First-principles data

Calculations on the S(N)–V(Al) complex in w-aluminum nitride (charge +1, spin 3/2, about Cs symmetry, nucleus: Al with 4 N at 1.88 to 1.90 Å, 1.88 Å from the atom with the most spin) with PBEsol on HSE06 geometries (remark: the ground state is unsure; the isotropic part lacks core polarization) yield an isotropic hyperfine parameter a for ²⁷Al of -7.78 MHz and an axial part b of the aluminum-27 hyperfine interaction (A∥ = A_iso + 2b) of 0.30 MHz.
Calculations on the Ni(Al) defect in alpha-alumina (R3̄c) (charge -2, spin 1/2, about C1 symmetry, nucleus: Al with 6 O at 1.81 to 2.07 Å, 2.76 Å from the atom with the most spin) with HSE06 hybrid DFT (remark: the isotropic part lacks core polarization) yield an isotropic hyperfine parameter a for ²⁷Al of -1.75 MHz and an axial part b of the aluminum-27 hyperfine interaction (A∥ = A_iso + 2b) of 0.94 MHz.